Calculated properties

## Ge₂BiSbTe₅ (Cm, No. 8), (010) surface plane, 9.1 Å film
LDA results
remark: doubtful: it includes the strain energy of another functional's geometry
E_surf: 0.33 J/m2

## Al2AsSb (R3m), (11-20) surface, 10.4 Å film
LDA results
E_surf: 0.74 J/m2

## CoAg intermetallic (P-6m2, No. 187), (11-20) surface plane, 6.8 Å film
PBE results
E_surf: 0.97 J/m2

## hexagonal ZnS, (11-20) surface plane, 3.8 Å film
PBE+D4 results
remark: doubtful: it includes the strain energy of another functional's geometry
E_surf: 0.53 J/m2